DFT results

amorphous oxide with a metal composition of In:Ga:Zn = 3:1:1, In atom (bonded to 5 O at 2.01 to 2.20 Å), defect-free, melt-quenched sample 5
functional: r²SCAN
remark: such values missed their lab check, which had only other elements; a learned potential made the glass
¹¹⁵In C_Q: -201 MHz
electric field gradient asymmetry parameter: 0.86

amorphous In-Ga-Zn oxide (In:Ga:Zn = 4:1:1), In atom (bonded to 5 O; 3.24 Å from the defect) at an O vacancy (charge +2; the missing O was bonded to 2 In and 1 Ga; nearest metals In at 2.5 Å, Ga at 2.6 Å, In at 2.6 Å, In at 3.2 Å and In at 3.5 Å)
functional: HSE06 on r2SCAN geometries
remark: such values missed their lab check, which had only other elements; a learned potential made the glass
¹¹⁵In C_Q: -199 MHz